NbW8 in I4/mmm
functional: DFT (r2SCAN)
reflectivity at 450 nm: 52 %
reflectivity at 550 nm: 56 %
reflectivity at 633 nm: 58 %
reflectivity at 650 nm: 58 %

Sr3Pt7Sn2 in R-3m
functional: DFT (r2SCAN)
reflectivity at 450 nm: 49 %
reflectivity at 550 nm: 57 %
reflectivity at 633 nm: 63 %
reflectivity at 650 nm: 63 %

Nb4MoSb4 in I4/m
functional: DFT (r2SCAN)
reflectivity at 450 nm: 47 %
reflectivity at 550 nm: 49 %
reflectivity at 633 nm: 51 %
reflectivity at 650 nm: 52 %

Y5PSe5 in C2/m
functional: r2SCAN+rVV10
reflectivity at 450 nm: 19 %
reflectivity at 550 nm: 14 %
reflectivity at 633 nm: 8 %
reflectivity at 650 nm: 8 %

VCuGaAl in Pmmm
functional: DFT (r2SCAN)
reflectivity at 450 nm: 44 %
reflectivity at 550 nm: 47 %
reflectivity at 633 nm: 46 %
reflectivity at 650 nm: 46 %

Np2Be4AlSi3 in P-4m2
functional: DFT (r2SCAN)
reflectivity at 450 nm: 48 %
reflectivity at 550 nm: 47 %
reflectivity at 633 nm: 50 %
reflectivity at 650 nm: 50 %

Y4CuTe2Se in P2/m
functional: r2SCAN+rVV10
reflectivity at 450 nm: 27 %
reflectivity at 550 nm: 24 %
reflectivity at 633 nm: 29 %
reflectivity at 650 nm: 31 %

Pd2Te in I4/mmm
functional: DFT (r2SCAN)
reflectivity at 450 nm: 55 %
reflectivity at 550 nm: 58 %
reflectivity at 633 nm: 57 %
reflectivity at 650 nm: 56 %

Ti4GaC2 in Cmcm
functional: DFT (r2SCAN)
reflectivity at 450 nm: 46 %
reflectivity at 550 nm: 49 %
reflectivity at 633 nm: 47 %
reflectivity at 650 nm: 46 %

Sr3Pt2Sn3 in C2/m
functional: DFT (r2SCAN)
reflectivity at 450 nm: 43 %
reflectivity at 550 nm: 51 %
reflectivity at 633 nm: 51 %
reflectivity at 650 nm: 53 %

HfTi2Bi in P4/mmm
functional: DFT (r2SCAN)
reflectivity at 450 nm: 49 %
reflectivity at 550 nm: 52 %
reflectivity at 633 nm: 55 %
reflectivity at 650 nm: 55 %

CaAu4Al2 in I4/mmm
functional: DFT (r2SCAN)
reflectivity at 450 nm: 59 %
reflectivity at 550 nm: 66 %
reflectivity at 633 nm: 68 %
reflectivity at 650 nm: 69 %

Ho2SbO2 in I4/mmm
functional: DFT (r2SCAN)
reflectivity at 450 nm: 13 %
reflectivity at 550 nm: 44 %
reflectivity at 633 nm: 65 %
reflectivity at 650 nm: 66 %

Y8CAs3Se3 in R-3m
functional: r2SCAN+rVV10
reflectivity at 450 nm: 30 %
reflectivity at 550 nm: 25 %
reflectivity at 633 nm: 18 %
reflectivity at 650 nm: 18 %

TiFeRuRh in F-43m
functional: DFT (r2SCAN)
reflectivity at 450 nm: 61 %
reflectivity at 550 nm: 57 %
reflectivity at 633 nm: 59 %
reflectivity at 650 nm: 59 %

Zr6TiBi2 in P-62m
functional: DFT (r2SCAN)
reflectivity at 450 nm: 48 %
reflectivity at 550 nm: 52 %
reflectivity at 633 nm: 57 %
reflectivity at 650 nm: 58 %